Computed values

Within r2SCAN, cubic CuPd intermetallic in Pm-3m, cubic (in shear on (110) along [1-11], other stresses relaxed) (remark: past the first instability in r2SCAN) is found to have a shortest Cu-Cu distance (among the unstrained crystal's neighbours, at the highest stress) of 2.84 Å, a longest Cu-Cu distance (among the unstrained crystal's neighbours, at the highest stress) of 3.23 Å, a shortest Pd-Pd distance (among the unstrained crystal's neighbours, at the highest stress) of 2.84 Å, a longest Pd-Pd distance (among the unstrained crystal's neighbours, at the highest stress) of 3.23 Å, a shortest Cu-Pd distance (among the unstrained crystal's neighbours, at the highest stress) of 2.58 Å and a longest Cu-Pd distance (among the unstrained crystal's neighbours, at the highest stress) of 2.60 Å.